Computed values

Hf2ZrSiO8 (Amm2) by LDA (remark: doubtful: it includes the strain energy of another functional's geometry) -> formation enthalpy -3.43 eV atom⁻¹
stishovite (SiO2) (P42/mnm) by LDA (remark: doubtful: it includes the strain energy of another functional's geometry) -> formation enthalpy -3.16 eV atom⁻¹ [experiment: formation enthalpy = -874.4 kJ/mol (stishovite, 298 K)]